DFT results

## diamond-cubic Ge in Fd-3m, Pt on Ge's site, at the measured lattice, charge +1, spin 1/2, about C3v symmetry, nucleus: Ge with 4 Ge at 2.45 Å, 6.14 Å from the atom with the most spin, mean of 3 alike
DD-PBE0 on HSE06 geometries results
remark: sensitive to the k-mesh; rough, as it's sensitive to the k-mesh; the isotropic part lacks core polarization
isotropic ⁷³Ge hyperfine coupling a: -16.4 MHz
axial ⁷³Ge hyperfine coupling b (A∥ = a + 2b): -1.19 MHz

## rutile germanium(IV) oxide in P4$_{2}$/mnm, #136, $\mathrm{Hg_{Ge}}$, charge 0, spin 1, about D2h symmetry, nucleus: Ge with 6 O at 1.84 to 1.93 Å, 2.95 Å from the atom with the most spin, mean of 2 alike
r²SCAN on HSE06 geometries results
remark: the isotropic part lacks core polarization
isotropic ⁷³Ge hyperfine coupling a: 5.77 MHz
axial ⁷³Ge hyperfine coupling b (A∥ = a + 2b): -0.06 MHz